HgCdOCl2 (P3m1) by rev-vdW-DF2 → magnetic moment per atom 0.00 μB/atom